DFT results

methylated amorphous SiO2 (a model of SiOCH), with 2.8 Si-CH3 and 1.4 OH per nm², carrying the product of O-H* + CoCp2 → O-Co(C5H5)* + CpH, reaction Co(C5H5)* + H2 → CoH(C5H5)* + H* (with that H on an atom that held the fragment), cell footprint 1.45 nm², gas pressure set to 10 Pa
functional: transition-state theory on r²SCAN+rVV10
remark: not checked against measurements; a spin crossing wasn't calculated; one patch of a glass that a learned potential made; the precursor's own reaction is doubtful; the slab may have a lower form; with estimated vibrations
log10 of the pre-exponential factor for the reaction from the adsorbed state in s⁻¹ at 250 °C: 13.1
log10 of the forward rate constant from the adsorbed state (s⁻¹) at 250 °C: 5.4

clean Cu(111), reaction [C4H7O2]* + Ru(EtCp)2 → EtCp* + [C4H7O2]Ru(EtCp)* (Ru(EtCp)2 = bis(ethylcyclopentadienyl)ruthenium) at a full inhibitor layer of butanoic acid (bound by nPrCOOH → C4H7O2* + ½ H2; 6.1 per nm²), cell footprint 1.48 nm², gas pressure set to 10 Pa
functional: transition-state theory on r²SCAN+rVV10
remark: not checked against measurements; a surface atom is drawn up, over an unknown barrier; from a constrained structure, not a true saddle; with estimated vibrations
log10 of the pre-exponential factor for the reaction from the adsorbed state in s⁻¹ at 250 °C: 13.9
log10 of the forward rate constant from the adsorbed state (s⁻¹) at 250 °C: -57.5